We ran r2SCAN+U on K2Na4Fe2O5 (P4_2/mnm) and found that its linear pressure coefficient of Eg is 51.1 meV/GPa, its theoretical band gap volume deformation potential is -2.39 eV, its theoretical volume deformation potential of the minimum direct band gap is -2.44 eV, its d(log moment)/d(log volume) is 0.10 and its modulus of hydrostatic compression is 46.8 GPa.

We ran r2SCAN+rVV10 on CuSb2Xe4F20 (I-4) and found that its linear pressure coefficient of Eg is -21.0 meV/GPa, its theoretical band gap volume deformation potential is 0.34 eV, its theoretical volume deformation potential of the minimum direct band gap is 0.36 eV and its modulus of hydrostatic compression is 16.3 GPa.

We ran DFT-r2SCAN on Ba2HfO4 (Pbam) and found that its linear pressure coefficient of Eg is 3.1 meV/GPa, its theoretical band gap volume deformation potential is -0.33 eV, its theoretical volume deformation potential of the minimum direct band gap is -1.25 eV and its modulus of hydrostatic compression is 106 GPa.

When ZnHfN2 (P3m1) is calculated with DFT-r2SCAN, the linear pressure coefficient of Eg is 1.5 meV/GPa, the theoretical band gap volume deformation potential is -0.30 eV, the theoretical volume deformation potential of the minimum direct band gap is -6.56 eV and the modulus of hydrostatic compression is 200 GPa.

When Mn3(P2O7)2 (P1) is calculated with r2SCAN+U, the linear pressure coefficient of Eg is 2.6 meV/GPa, the theoretical band gap volume deformation potential is -0.06 eV, the theoretical volume deformation potential of the minimum direct band gap is 0.12 eV, the d(log moment)/d(log volume) is 0.01 and the modulus of hydrostatic compression is 22.2 GPa.

We ran r2SCAN+rVV10 on Ba2Ag2AsP (P-6m2) and found that its linear pressure coefficient of Eg is 3.8 meV/GPa, its theoretical band gap volume deformation potential is -0.20 eV, its theoretical volume deformation potential of the minimum direct band gap is -3.73 eV and its modulus of hydrostatic compression is 54.4 GPa.

We ran DFT-r2SCAN on KNd(SO4)2 (P2_1/c) (remark: 4f levels left out) and found that its linear pressure coefficient of Eg is 33.8 meV/GPa, its theoretical band gap volume deformation potential is -1.42 eV, its theoretical volume deformation potential of the minimum direct band gap is -1.52 eV and its modulus of hydrostatic compression is 42.1 GPa.

We ran r2SCAN+rVV10 on KNaSe (Pnma) and found that its linear pressure coefficient of Eg is 149 meV/GPa, its theoretical band gap volume deformation potential is -3.72 eV, its theoretical volume deformation potential of the minimum direct band gap is -3.72 eV and its modulus of hydrostatic compression is 24.9 GPa.

When Sr3Al2HfO8 (P-3m1) is calculated with DFT-r2SCAN, the linear pressure coefficient of Eg is 35.0 meV/GPa, the theoretical band gap volume deformation potential is -4.07 eV, the theoretical volume deformation potential of the minimum direct band gap is -3.78 eV and the modulus of hydrostatic compression is 116 GPa.

We ran r2SCAN+rVV10 on CaSn2Se3 (P-3m1) and found that its linear pressure coefficient of Eg is -45.3 meV/GPa, its theoretical band gap volume deformation potential is 2.48 eV, its theoretical volume deformation potential of the minimum direct band gap is 2.48 eV and its modulus of hydrostatic compression is 54.8 GPa.

When SrCu(TeO3)2 (C2/c) is calculated with DFT-r2SCAN, the linear pressure coefficient of Eg is -3.5 meV/GPa, the theoretical band gap volume deformation potential is 0.16 eV, the theoretical volume deformation potential of the minimum direct band gap is 0.18 eV, the d(log moment)/d(log volume) is -0.07 and the modulus of hydrostatic compression is 45.5 GPa.

When SrMnN2 (Cmce) is calculated with DFT-r2SCAN, the linear pressure coefficient of Eg is 1.3 meV/GPa, the theoretical band gap volume deformation potential is -0.13 eV, the theoretical volume deformation potential of the minimum direct band gap is -0.11 eV, the d(log moment)/d(log volume) is 0.83 and the modulus of hydrostatic compression is 95.8 GPa.

When CrTiVS4 (Cm) is calculated with DFT-r2SCAN, the linear pressure coefficient of Eg is -13.4 meV/GPa, the theoretical band gap volume deformation potential is 1.03 eV, the theoretical volume deformation potential of the minimum direct band gap is 1.10 eV, the d(log moment)/d(log volume) is 0.73 and the modulus of hydrostatic compression is 76.6 GPa.

We ran r2SCAN+U on MnFeF5·2H2O (Imma) and found that its linear pressure coefficient of Eg is -95.2 meV/GPa, its theoretical band gap volume deformation potential is 5.12 eV, its theoretical volume deformation potential of the minimum direct band gap is 5.12 eV, its d(log moment)/d(log volume) is 0.04 and its modulus of hydrostatic compression is 53.8 GPa.

We ran r2SCAN+U on Mn3Fe(PO4)4 (Pm) and found that its linear pressure coefficient of Eg is -2.5 meV/GPa, its theoretical band gap volume deformation potential is 0.13 eV, its theoretical volume deformation potential of the minimum direct band gap is 0.13 eV, its d(log moment)/d(log volume) is 0.14 and its modulus of hydrostatic compression is 54.6 GPa.

When Ba3In2TeO9 (P-3m1) is calculated with DFT-r2SCAN, the linear pressure coefficient of Eg is 40.8 meV/GPa, the theoretical band gap volume deformation potential is -5.41 eV, the theoretical volume deformation potential of the minimum direct band gap is -5.51 eV and the modulus of hydrostatic compression is 133 GPa.